(001)-oriented monoclinic Cu2HfSSe2 surface (C2/m, no. 12), 6.6 Å thick layer
functional: DFT (r2SCAN)
surface energy: 0.40 J m-2

(001)-oriented tetragonal CaIn2Ir4Sn4 surface (I-42m, no. 121), 9.6 Å thick layer
functional: DFT (PBEsol)
work function: 4.62 eV

corundum-type In2O3 (R-3c)
functional: hybrid DFT (HSE06)
a-axis lattice constant: 5.492 angstrom
unit-cell edge length c: 14.56 angstrom
volumetric mass density: 7.270 g/cm^3
mean nearest-neighbour (NN) spacing: 2.125 angstrom
minimum distance between any two atoms: 2.125 angstrom
experiment: a = 5.487, c = 14.51 Å (α, corundum), density 7.3115 g/cm³ (α, corundum)

(100)-oriented tetragonal HfCu2Si2 surface (I4/mmm, no. 139), 5.5 Å thick layer
functional: r²SCAN+SOC
work function: 4.63 eV

orthorhombic YNbN2O (Ima2, no. 46)
functional: DFT (r2SCAN)
ΘD (elastic): 529.7 K

Y5Sc3As2P6 (R-3m)
functional: PET-OMAD-S (machine-learned potential)
bulk modulus B0: 89 GPa

Rh3Sn7 (Im-3m), neutral Rh-on-Sn antisite (7-fold site), 40-atom cell, Rh-rich
functional: r²SCAN+D3(BJ)-ATM
remark: doubtful
E_f: -0.47 eV

Hf3TaS7Se (P3m1), Br substituting for S (site 4 of 7), 1 in 28
functional: BEEF-vdW
remark: doubtful: the average over energy may be far from the value at the Fermi level itself, and can even change the other way
density of states N(E) averaged over approximately EF ± 0.4 eV: 0.171 states/eV per atom

orthorhombic Zn6SSe5 (Pmm2, no. 25), Cd_{Zn} (site 3 of 4), 1/24 substitution
functional: GW (G0W0 from r²SCAN)
calculated maximum gap around the Fermi energy: 2.520 eV
calculated highest occupied to lowest unoccupied eigenvalue gap: 2.520 eV

(100)-oriented monoclinic CoPdNi surface (C2/m, no. 12), 10.6 Å thick layer
functional: HISS
net magnetic moment μ: 1.15 μ_B/atom

tetragonal SrZn4Ge3 (P4/mmm, no. 123)
functional: DFT (r2SCAN)
density of states N(E) averaged over approximately EF ± 0.4 eV: 0.203 states/eV per atom

rhombohedral ScInMn2O6 (R3, no. 146)
functional: HISS
calculated highest occupied to lowest unoccupied eigenvalue gap: 1.623 eV
highest spin magnetic moment among all atomic sites: 4.260 μB

Hf2NbMn8Al (P3m1), Sc substituting for Hf (next to 3 Al, 12 Mn and 1 Nb), 1 in 6
functional: DFT (PBEsol)
remark: doubtful
net μ_spin per cell: 2.367 μB

tetragonal TaWMo3 (I4mm, no. 107)
functional: r²SCAN+SOC
density of states N(E) averaged over approximately EF ± 0.4 eV: 0.400 states/eV per atom

ScNbCo4 (F-43m), neutral Sc vacancy, 24-atom cell
functional: DFT (r2SCAN)
density of states N(E) averaged over approximately EF ± 0.4 eV: 1.252 states/eV per atom

(11-20)-oriented trigonal CsMnVCl6 surface (P312, no. 149), 6.3 Å thick layer
functional: DFT (r2SCAN)
remark: doubtful: the reference from which the result counts may be unsound
surface energy: 0.12 J m-2